hexagonal InZr4MgN2 (space group P-6m2) was studied in r2SCAN, where its DOS at the Fermi level equals 0.52 per eV per atom.